First-principles data

gas-phase EI fragmentation pathway MnCl(CO)3 + e⁻ → Mn(CO)3 + Cl⁺ + 2e⁻ by r²SCAN-D4//ωB97X-D3(BJ) (remark: not checked against measurements) -> thermochemical threshold energy at 0 K 17.39 eV
tetragonal (P42/nmc) HfO2, clamped to the polar phase's (101) plane at +1% biaxial strain, in its own lowest orientation by r²SCAN+rVV10 -> volume per cation site 33.17 Å³, mean in-plane stress (positive if tensile) 1.7 GPa